According to r²SCAN+rVV10, the etch step (*Si)GeHF2 + HF(g) + H2O(g) → *SiH + GeHF3(g) + H2O(g) (HF breaking the last Ge-Si back bond, with H2O as the proton's relay) on H-terminated Si(111) (one H per surface Si atom) (1.15 nm² surface cell) (remark: this method missed its lab check on barriers) has a reaction barrier measured from the adsorbed initial state of 1.72 eV, a transition-state energy relative to the separated reactants of 0.73 eV and an E<sub>a</sub>,rev (from adsorbed products) of 1.23 eV. At the HSE06-D3(BJ)//r²SCAN+rVV10 level, the reaction O-SiMe3* + [AlMe2(OiPr)]2 → O-Al2Me3(OiPr)2* + SiMe4 (inhibitor's displacement; following O-H* + SiMe3(NMe2) → O-SiMe3* + HNMe2; the grafted Si is bonded to one O of the surface) on OH-terminated α-cristobalite SiO<sub>2</sub>(101), 4.9 single SiOH/nm² (1.63 nm² surface cell) (remark: not checked against measurements) shows an activation energy with respect to the adsorbed reactant of 3.06 eV, a transition-state energy relative to the separated reactants of 2.04 eV, an E<sub>a</sub>,rev (from adsorbed products) of 3.40 eV and an energetic span of the reaction path, desorption included (largest rise from any state to a later one) of 3.06 eV.